4H-SiC, O_C center, 4H, C(h) site, q = 0, O off-center, orientational average
functional: PBEsol (partly with r2SCAN force constants) + T-matrix and Boltzmann transport
remark: the same calculation in r2SCAN missed its lab check; from a small supercell, whose images affect the defect strongly
k_L (300 K, defect conc. 1e17 cm⁻³): 423 W m⁻¹ K⁻¹
phonon thermal conductivity at 300 K and a defect density of 1 × 10¹⁸ cm⁻³: 402 W m⁻¹ K⁻¹
lattice thermal conductivity at 300 K for a defect concentration of 1 × 10¹⁹ cm⁻³: 309 W m⁻¹ K⁻¹
lattice thermal conductivity (LTC) with 1 × 10^20 defects/cm^3 at T = 300 K: 158 W m⁻¹ K⁻¹

zinc-blende GaP, vanadium-for-gallium substitution, defect conc. 1E20/cm³, zero charge, 2 unpaired e⁻
functional: r2SCAN + T-matrix and Boltzmann transport
remark: this method missed its lab check; leaves out scattering by the defect's spin or reorientation
lattice contribution to thermal conductivity at 300 K including boundary scattering with L_b = 20 nm: 7.27 W m⁻¹ K⁻¹
lattice contribution to thermal conductivity at 300 K including boundary scattering with L_b = 100 nm: 17.9 W m⁻¹ K⁻¹
lattice contribution to thermal conductivity at 300 K including boundary scattering with L_b = 1000 nm: 39.7 W m⁻¹ K⁻¹

bixbyite In2O3 (Ia-3, #206), Li_In center, In site with C2 symmetry, charge state -2, free-carrier scattering neglected, defect concentration 1 × 10²⁰ cm⁻³
functional: PBEsol (partly with r2SCAN force constants) + T-matrix and Boltzmann transport
remark: the same calculation in r2SCAN missed its lab check on dopants that give free carriers; the change in the bonds probably reaches beyond the atoms calculated; rough, as an atom is too loosely held to be harmonic
lattice thermal conductivity κ_L at 300 K in the mass-only approximation for defect scattering: 12.2 W m⁻¹ K⁻¹

zinc-blende GaAs (F-43m), Ge on As's site, charge -1, no free-carrier scattering, 1e20 defects/cm³
functional: r2SCAN + T-matrix and Boltzmann transport
remark: this method missed its lab check on dopants that give free carriers; the defect's scattering is probably a little low; the change in the bonds probably reaches beyond the atoms calculated
lattice contribution to thermal conductivity at 300 K including boundary scattering with L_b = 20 nm: 6.85 W m⁻¹ K⁻¹
lattice contribution to thermal conductivity at 300 K including boundary scattering with L_b = 100 nm: 15.4 W m⁻¹ K⁻¹
lattice contribution to thermal conductivity at 300 K including boundary scattering with L_b = 1000 nm: 29.0 W m⁻¹ K⁻¹

zinc-blende Ge0.5Si0.5, W_Si center, ordered structure, neutral charge state, 2 unpaired electrons, defect concentration 1×10²⁰ cm⁻³
functional: r2SCAN + T-matrix and Boltzmann transport
remark: this method missed its lab check; leaves out scattering by the defect's spin or reorientation; the real, disordered material conducts heat much less well
lattice contribution to thermal conductivity at 300 K including boundary scattering with L_b = 20 nm: 7.37 W m⁻¹ K⁻¹
lattice contribution to thermal conductivity at 300 K including boundary scattering with L_b = 100 nm: 13.9 W m⁻¹ K⁻¹
lattice contribution to thermal conductivity at 300 K including boundary scattering with L_b = 1000 nm: 21.7 W m⁻¹ K⁻¹

wurtzite BeO (P63mc), P on O's site, charge -1, no free-carrier scattering, 1e20 defects/cm³, averaged over directions
functional: PBEsol (partly with r2SCAN force constants) + T-matrix and Boltzmann transport
remark: the same calculation in r2SCAN missed its lab check on dopants that give free carriers; the defect's scattering is probably a little low; the change in the bonds probably reaches beyond the atoms calculated
lattice thermal conductivity κ_L at 300 K including only the force-constant perturbation of the defect: 201 W m⁻¹ K⁻¹

β-Si3N4, Ge_Si center, direction-averaged value for charge-neutral defects
functional: r2SCAN + T-matrix and Boltzmann transport
remark: this method missed its lab check; this method makes the pure crystal's conductivity far too high
k_L (300 K, defect conc. 1e17 cm⁻³): 205 W m⁻¹ K⁻¹
phonon thermal conductivity at 300 K and a defect density of 1 × 10¹⁸ cm⁻³: 202 W m⁻¹ K⁻¹
lattice thermal conductivity at 300 K for a defect concentration of 1 × 10¹⁹ cm⁻³: 179 W m⁻¹ K⁻¹
lattice thermal conductivity (LTC) with 1 × 10^20 defects/cm^3 at T = 300 K: 107 W m⁻¹ K⁻¹
lattice thermal conductivity at 300 K for a defect concentration of 1 × 10²¹ cm⁻³: 44.2 W m⁻¹ K⁻¹

c-BN, W_B center, defect charge +1, spin moment 2 μ_B, phonon-electron scattering not included
functional: r2SCAN + T-matrix and Boltzmann transport
remark: this method missed its lab check on dopants that give free carriers; the defect's scattering is probably a little low; leaves out scattering by the defect's spin or reorientation
k_L (300 K, defect conc. 1e17 cm⁻³): 808 W m⁻¹ K⁻¹
phonon thermal conductivity at 300 K and a defect density of 1 × 10¹⁸ cm⁻³: 778 W m⁻¹ K⁻¹
lattice thermal conductivity at 300 K for a defect concentration of 1 × 10¹⁹ cm⁻³: 627 W m⁻¹ K⁻¹
lattice thermal conductivity (LTC) with 1 × 10^20 defects/cm^3 at T = 300 K: 279 W m⁻¹ K⁻¹
lattice thermal conductivity at 300 K for a defect concentration of 1 × 10²¹ cm⁻³: 59.5 W m⁻¹ K⁻¹

rutile SnO2 (P42/mnm, #136), Ta_Sn center, N_defect = 1e20 cm^-3, charge state +1, free-carrier scattering omitted
functional: PBEsol (partly with r2SCAN force constants) + T-matrix and Boltzmann transport
remark: the same calculation in r2SCAN missed its lab check on dopants that give free carriers; the defect's scattering is probably a little low
in-plane (⊥ c) lattice thermal conductivity at 300 K: 26.6 W m⁻¹ K⁻¹
phonon thermal conductivity parallel to the c-axis at T = 300 K: 38.3 W m⁻¹ K⁻¹

alpha-Al2O3 (R-3c, #167), Ru_Al center, q = -1, w/o free-carrier scattering, directional avg.
functional: r2SCAN + T-matrix and Boltzmann transport
remark: this method missed its lab check on dopants that give free carriers; the defect's scattering is probably a little low
k_L (300 K, defect conc. 1e17 cm⁻³): 39.5 W m⁻¹ K⁻¹
phonon thermal conductivity at 300 K and a defect density of 1 × 10¹⁸ cm⁻³: 39.3 W m⁻¹ K⁻¹
lattice thermal conductivity at 300 K for a defect concentration of 1 × 10¹⁹ cm⁻³: 37.8 W m⁻¹ K⁻¹
lattice thermal conductivity (LTC) with 1 × 10^20 defects/cm^3 at T = 300 K: 29.5 W m⁻¹ K⁻¹
lattice thermal conductivity at 300 K for a defect concentration of 1 × 10²¹ cm⁻³: 14.9 W m⁻¹ K⁻¹

hexagonal InN, P_In center, defect charge +2, conc. 1E20 cm-3, w/o free-carrier scattering, directional avg.
functional: PBEsol (partly with r2SCAN force constants) + T-matrix and Boltzmann transport
remark: the same calculation in r2SCAN missed its lab check on dopants that give free carriers; the defect's scattering is probably a little low; the host's gap nearly or wholly closes in this functional
lattice contribution to thermal conductivity at 300 K including boundary scattering with L_b = 20 nm: 8.55 W m⁻¹ K⁻¹
lattice contribution to thermal conductivity at 300 K including boundary scattering with L_b = 100 nm: 17.6 W m⁻¹ K⁻¹
lattice contribution to thermal conductivity at 300 K including boundary scattering with L_b = 1000 nm: 33.3 W m⁻¹ K⁻¹

cubic AlAs, Zn_Al center, defects of charge -1, ignoring scattering from mobile carriers
functional: HSE06 (partly with r2SCAN force constants) + T-matrix and Boltzmann transport
remark: the same calculation in r2SCAN missed its lab check on dopants that give free carriers; the defect's scattering is probably a little low
k_L (300 K, defect conc. 1e17 cm⁻³): 99.9 W m⁻¹ K⁻¹
phonon thermal conductivity at 300 K and a defect density of 1 × 10¹⁸ cm⁻³: 98.1 W m⁻¹ K⁻¹
lattice thermal conductivity at 300 K for a defect concentration of 1 × 10¹⁹ cm⁻³: 85.2 W m⁻¹ K⁻¹
lattice thermal conductivity (LTC) with 1 × 10^20 defects/cm^3 at T = 300 K: 49.0 W m⁻¹ K⁻¹
lattice thermal conductivity at 300 K for a defect concentration of 1 × 10²¹ cm⁻³: 20.3 W m⁻¹ K⁻¹

ZnInGaO4 (R3m, #160), Co_Ga center, 1 × 10²⁰ neutral defects per cm³, each with 2 unpaired electrons, ordered configuration, averaged over crystal directions
functional: PBEsol (partly with r2SCAN force constants) + T-matrix and Boltzmann transport
remark: the same calculation in r2SCAN missed its lab check; leaves out scattering by the defect's spin or reorientation; the real, disordered material conducts heat much less well
lattice thermal conductivity κ_L at 300 K in the mass-only approximation for defect scattering: 23.2 W m⁻¹ K⁻¹
lattice thermal conductivity κ_L at 300 K including only the force-constant perturbation of the defect: 22.8 W m⁻¹ K⁻¹

beta-Ga2O3 (C2/m), Sb on Ga's site, octahedral Ga site, neutral, averaged over directions
functional: r2SCAN + T-matrix and Boltzmann transport
remark: this method missed its lab check
k_L (300 K, defect conc. 1e17 cm⁻³): 18.7 W m⁻¹ K⁻¹
phonon thermal conductivity at 300 K and a defect density of 1 × 10¹⁸ cm⁻³: 18.6 W m⁻¹ K⁻¹
lattice thermal conductivity at 300 K for a defect concentration of 1 × 10¹⁹ cm⁻³: 17.7 W m⁻¹ K⁻¹
lattice thermal conductivity (LTC) with 1 × 10^20 defects/cm^3 at T = 300 K: 13.5 W m⁻¹ K⁻¹
lattice thermal conductivity at 300 K for a defect concentration of 1 × 10²¹ cm⁻³: 6.45 W m⁻¹ K⁻¹

wurtzite GaN (P63mc), Fe on Ga's site, neutral, 5 unpaired electrons, averaged over directions
functional: r2SCAN + T-matrix and Boltzmann transport
remark: this method missed its lab check; leaves out scattering by the defect's spin or reorientation
k_L (300 K, defect conc. 1e17 cm⁻³): 240 W m⁻¹ K⁻¹
phonon thermal conductivity at 300 K and a defect density of 1 × 10¹⁸ cm⁻³: 240 W m⁻¹ K⁻¹
lattice thermal conductivity at 300 K for a defect concentration of 1 × 10¹⁹ cm⁻³: 238 W m⁻¹ K⁻¹
lattice thermal conductivity (LTC) with 1 × 10^20 defects/cm^3 at T = 300 K: 217 W m⁻¹ K⁻¹
lattice thermal conductivity at 300 K for a defect concentration of 1 × 10²¹ cm⁻³: 135 W m⁻¹ K⁻¹

cubic InP (F-43m, #216), Hf_In center, defects of charge +1, ignoring scattering from mobile carriers
functional: r2SCAN + T-matrix and Boltzmann transport
remark: this method missed its lab check on dopants that give free carriers; the defect's scattering is probably a little low
k_L (300 K, defect conc. 1e17 cm⁻³): 64.1 W m⁻¹ K⁻¹
phonon thermal conductivity at 300 K and a defect density of 1 × 10¹⁸ cm⁻³: 63.0 W m⁻¹ K⁻¹
lattice thermal conductivity at 300 K for a defect concentration of 1 × 10¹⁹ cm⁻³: 54.7 W m⁻¹ K⁻¹
lattice thermal conductivity (LTC) with 1 × 10^20 defects/cm^3 at T = 300 K: 31.2 W m⁻¹ K⁻¹
lattice thermal conductivity at 300 K for a defect concentration of 1 × 10²¹ cm⁻³: 12.6 W m⁻¹ K⁻¹

wurtzite ZnO, Ga_Zn center, defect charge +1, conc. 1E20 cm-3, w/o free-carrier scattering, directional avg.
functional: PBEsol (partly with r2SCAN force constants) + T-matrix and Boltzmann transport
remark: the same calculation in r2SCAN missed its lab check on dopants that give free carriers
lattice thermal conductivity κ_L at 300 K in the mass-only approximation for defect scattering: 46.3 W m⁻¹ K⁻¹

monoclinic ZrO2 (P21/c), vacancy on O's site, threefold O site, charge +2, no free-carrier scattering, averaged over directions
functional: r2SCAN + T-matrix and Boltzmann transport
remark: this method missed its lab check on dopants that give free carriers; the defect's scattering is probably a little low; the host's anharmonic force constants fit less well than usual; a lower structure may have been missed; this charge state may not be the stable one
k_L (300 K, defect conc. 1e17 cm⁻³): 10.8 W m⁻¹ K⁻¹
phonon thermal conductivity at 300 K and a defect density of 1 × 10¹⁸ cm⁻³: 10.7 W m⁻¹ K⁻¹
lattice thermal conductivity at 300 K for a defect concentration of 1 × 10¹⁹ cm⁻³: 10.5 W m⁻¹ K⁻¹
lattice thermal conductivity (LTC) with 1 × 10^20 defects/cm^3 at T = 300 K: 9.04 W m⁻¹ K⁻¹
lattice thermal conductivity at 300 K for a defect concentration of 1 × 10²¹ cm⁻³: 5.18 W m⁻¹ K⁻¹

cubic AlP, B_P center, N_defect = 1e20 cm^-3, charge state -2, free-carrier scattering omitted
functional: r2SCAN + T-matrix and Boltzmann transport
remark: this method missed its lab check on dopants that give free carriers
lattice thermal conductivity κ_L at 300 K in the mass-only approximation for defect scattering: 89.2 W m⁻¹ K⁻¹

diamond cubic Si (Fd-3m, #227), Pt_i center, charge-neutral
functional: r2SCAN + T-matrix and Boltzmann transport
remark: this method missed its lab check; rough, as an atom is too loosely held to be harmonic
k_L (300 K, defect conc. 1e17 cm⁻³): 163 W m⁻¹ K⁻¹
phonon thermal conductivity at 300 K and a defect density of 1 × 10¹⁸ cm⁻³: 153 W m⁻¹ K⁻¹
lattice thermal conductivity at 300 K for a defect concentration of 1 × 10¹⁹ cm⁻³: 119 W m⁻¹ K⁻¹
lattice thermal conductivity (LTC) with 1 × 10^20 defects/cm^3 at T = 300 K: 50.9 W m⁻¹ K⁻¹

cubic BAs, Fe_i center, defect conc. 1E20/cm³, zero charge, 2 unpaired e⁻
functional: PBEsol (partly with r2SCAN force constants) + T-matrix and Boltzmann transport
remark: the same calculation in r2SCAN missed its lab check; leaves out scattering by the defect's spin or reorientation; from a small supercell, whose images affect the defect strongly
lattice contribution to thermal conductivity at 300 K including boundary scattering with L_b = 20 nm: 16.8 W m⁻¹ K⁻¹
lattice contribution to thermal conductivity at 300 K including boundary scattering with L_b = 100 nm: 41.2 W m⁻¹ K⁻¹
lattice contribution to thermal conductivity at 300 K including boundary scattering with L_b = 1000 nm: 80.8 W m⁻¹ K⁻¹

wurtzite AlN (P63mc), V on Al's site, charge +2, no free-carrier scattering, 1e20 defects/cm³, averaged over directions
functional: HSE06 (partly with r2SCAN force constants) + T-matrix and Boltzmann transport
remark: the same calculation in r2SCAN missed its lab check on dopants that give free carriers; the defect's scattering is probably a little low
lattice contribution to thermal conductivity at 300 K including boundary scattering with L_b = 20 nm: 29.7 W m⁻¹ K⁻¹
lattice contribution to thermal conductivity at 300 K including boundary scattering with L_b = 100 nm: 66.9 W m⁻¹ K⁻¹
lattice contribution to thermal conductivity at 300 K including boundary scattering with L_b = 1000 nm: 129 W m⁻¹ K⁻¹

cubic BP, Ga_B center, neutral point defects, number density 1·10²⁰ cm⁻³
functional: r2SCAN + T-matrix and Boltzmann transport
remark: this method missed its lab check
lattice thermal conductivity κ_L at 300 K in the mass-only approximation for defect scattering: 175 W m⁻¹ K⁻¹
lattice thermal conductivity κ_L at 300 K including only the force-constant perturbation of the defect: 316 W m⁻¹ K⁻¹

MgO (Fm-3m, #225), Cd_Mg center, charge-neutral
functional: PBEsol (partly with r2SCAN force constants) + T-matrix and Boltzmann transport
remark: the same calculation in r2SCAN missed its lab check
k_L (300 K, defect conc. 1e17 cm⁻³): 54.2 W m⁻¹ K⁻¹
phonon thermal conductivity at 300 K and a defect density of 1 × 10¹⁸ cm⁻³: 53.9 W m⁻¹ K⁻¹
lattice thermal conductivity at 300 K for a defect concentration of 1 × 10¹⁹ cm⁻³: 51.8 W m⁻¹ K⁻¹
lattice thermal conductivity (LTC) with 1 × 10^20 defects/cm^3 at T = 300 K: 41.3 W m⁻¹ K⁻¹
lattice thermal conductivity at 300 K for a defect concentration of 1 × 10²¹ cm⁻³: 19.4 W m⁻¹ K⁻¹